{"compound": "tetragonal Ga4Au3PtLa2", "space_group": "P-4m2", "method": "DFT (r2SCAN)", "Fermi-level density of states [per eV per atom]": 0.49}
{"compound": "monoclinic BiSnIn3", "space_group": "C2/m", "method": "r2SCAN+rVV10", "Fermi-level density of states [per eV per atom]": 0.45}
{"compound": "rhombohedral Sn2Pd4MgLa", "space_group": "R-3m", "method": "DFT (r2SCAN)", "Fermi-level density of states [per eV per atom]": 0.50}
{"compound": "Cu5As", "space_group": "Cmme", "method": "DFT (r2SCAN)", "Fermi-level density of states [per eV per atom]": 0.28}
{"compound": "monoclinic BaTe6", "space_group": "P2_1/m", "method": "r2SCAN+rVV10", "Fermi-level density of states [per eV per atom]": 0.27}
{"compound": "Zr4AlC2", "space_group": "Cmcm", "method": "DFT (r2SCAN)", "Fermi-level density of states [per eV per atom]": 0.45}
{"compound": "Co2PdGa3", "space_group": "P4/mmm", "method": "DFT (r2SCAN)", "Fermi-level density of states [per eV per atom]": 0.35}
{"compound": "LaAg3Al2", "space_group": "Cmcm", "method": "DFT (r2SCAN)", "Fermi-level density of states [per eV per atom]": 0.43}
{"compound": "tetragonal Al4Au3Sr", "space_group": "P4/mmm", "method": "DFT (r2SCAN)", "Fermi-level density of states [per eV per atom]": 0.37}
{"compound": "orthorhombic Zn2Ir3Si", "space_group": "Cmmm", "method": "DFT (r2SCAN)", "Fermi-level density of states [per eV per atom]": 0.17}
{"compound": "tetragonal Sn2RuCoLa6", "space_group": "I4/mmm", "method": "DFT (r2SCAN)", "Fermi-level density of states [per eV per atom]": 0.60}
{"compound": "cubic CoFeHf2", "space_group": "Fm-3m", "method": "DFT (r2SCAN)", "Fermi-level density of states [per eV per atom]": 0.43}